Computed values

## trigonal Zr3NbSn2C2 [No. 156]
r2SCAN meta-GGA results
Bader partial charge averaged over Zr sites: 1.59 e
Bader partial charge averaged over Nb sites: 1.28 e
Bader partial charge averaged over Sn sites: -0.91 e
Bader partial charge averaged over C sites: -2.11 e

## trigonal HgAlSeBr [No. 156]
HSE06 hybrid DFT results
calculated energy gap: 2.24 eV

## triclinic C10H10N8Ni [No. 2]
r²SCAN+rVV10 results
linear pressure coefficient of Eg: -34.5 meV/GPa
calculated ∂Eg/∂(ln V): 0.40 eV
calculated derivative of the smallest direct gap with respect to ln V: 0.35 eV
d ln M/d ln V: -0.01
inverse volume compressibility: 11.6 GPa

## monoclinic Au2ZnBi [No. 11]
r2SCAN meta-GGA results
Au-5d N(EF) per eV per Au atom: 0.071
Zn-3d N(EF) per eV per Zn atom: 0.006
Bi-6s N(EF) per eV per Bi atom: 0.020
Bi-6p N(EF) per eV per Bi atom: 0.51

## trigonal Tl2Al2Sb2O7 [No. 164]
r2SCAN meta-GGA results
electron effective mass m*: 0.57 m₀

## monoclinic KB5O7(OH)2 [No. 14]
r2SCAN meta-GGA results
conduction-band density-of-states effective mass: 0.59 m₀
conduction band effective density of states Nc at 300 K: 1.1e+19 cm^-3
energy difference between the first and second conduction bands: 0.86 eV
hole effective mass mh*: 7.6 m₀
density-of-states mass md* for holes: 7.2 m₀
Nv at 300 K: 4.8e+20 cm^-3

## tetragonal FePd2Zn [No. 123]
r2SCAN meta-GGA results
saturation magnetisation μ_0M_s: 0.75 T
P(EF): -53 %

## Ru5ZnAl6 [Immm]
r2SCAN meta-GGA results
shear modulus of elasticity: 113 GPa
Young's modulus: 284 GPa
Poisson ratio: 0.26
mass density: 7.57 g/cm³
inverse volume compressibility: 197 GPa
Ranganathan–Ostoja-Starzewski anisotropy index: 0.13

## orthorhombic Ce2RhN3 [No. 71]
r2SCAN meta-GGA results
width of the hyperbolic region: 0.00 eV
average interband ε₂ between 800 and 2500 nm: 21

## orthorhombic Li2PuO4 [No. 62]
r²SCAN shifted to the HSE06 gap results
refractive index along the a axis at 589 nm: 2.21
refractive index n along [010] at λ = 589 nm: 2.57
refractive index at 589 nm for light polarized along c: 2.43

## monoclinic scandium sesquichloride (Sc2Cl3) [No. 12]
r²SCAN+rVV10 results
Bader volume averaged over Sc sites: 15.3 Å³
Bader volume averaged over Cl sites: 29.3 Å³

## rhombohedral KNa2SmI6 [No. 146]
HSE06 hybrid DFT results
remark: 4f levels left out
calculated energy gap: 4.39 eV